1. ZrTi4HfN6 (space group P4/mmm, tetragonal): mBEEF (remark: doubtful: it includes the strain energy of another functional's geometry) formation energy -1.80 eV per atom
2. NiPt2Mg (space group Cmmm, orthorhombic): r²SCAN density of states within about 0.2 eV of the Fermi level 0.617 states/eV per atom, mean Fermi velocity 4.688 10⁵ m/s, spin polarisation near the Fermi level -46.28 %, largest spin moment on one atom 0.877 μB
3. AuBr (aurous bromide) (space group I41/amd, tetragonal): HSE06@PBE calculated band gap 2.64 eV
4. SnGeS4 (space group I-4), +3% biaxial strain in the (100) plane: PET-OMAD-S (machine-learned potential) energy relative to the unstrained cell 5.657 meV/atom, mean in-plane stress, positive in tension 1.127 GPa
5. Ti2PtS2Se4 (space group P3m1), on the lattice of Sn2PtS2Se4: rVV10 lowest optical phonon at the zone centre (negative if imaginary) -64.12 cm⁻¹
6. SnCdS3 (space group Pnma, orthorhombic): r²SCAN density 5.026 g/cm³, mean distance to the nearest neighbour 2.539 Å, lattice constant a 6.623 Å, lattice constant b 9.774 Å, lattice constant c 6.682 Å, mean distance from the Cd site to its 6 nearest neighbours 2.862 Å
7. Li2RbSeCl (space group I4mm, tetragonal): GGA-PBEsol mean electron effective mass 0.37 electron masses
8. YOF (yttrium oxide fluoride) (space group Pnma, orthorhombic): PET-OMAD-S (machine-learned potential) bulk modulus 96 GPa
9. Cd2Pb2P3Sb (space group C2): PET-OMat-S (machine-learned potential) shear modulus (Hill average) 18.30 GPa, Young's modulus (Hill average) 48.00 GPa, Poisson's ratio (Hill average) 0.311, longitudinal speed of sound in a polycrystal 3.370 km/s, transverse speed of sound in a polycrystal 1.764 km/s, elastic Debye temperature 188.8 K
10. Nb2C (niobium hemicarbide) (space group P-31m, trigonal), fixed W2C cell: HSE12s density of states within about 0.2 eV of the Fermi level 0.323 states/eV per atom
11. K2BiOF5 (space group I4mm): PBE0 lowest optical phonon at the zone centre (negative if imaginary) -51.91 cm⁻¹
12. δ′-NbN (space group P63/mmc), -1.6% uniaxial strain along [0001]: r²SCAN mean transverse strain 0.324 %
13. ZnRb2I3Cl (space group Immm, orthorhombic): EV93 mean electronic relative permittivity 3.533, long-wavelength refractive index (mean over directions) 1.880
14. beta-cristobalite silicon(IV) oxide (space group I-42d, tetragonal), +3% strain along the [100] axis, no transverse cell relaxation: HSE calculated band gap 7.41 eV [measured: unstrained SiO2 (amorphous, fused silica): band gap = 9.0 eV (298 K)]
15. Cs4TeSeS4 (space group Cm): r²SCAN static dielectric constant 7.8
16. InWTi2 (space group P4/mmm, tetragonal), +3% strain along the [110] axis, no transverse cell relaxation: HSE03+SOC calculated band gap 0.00 eV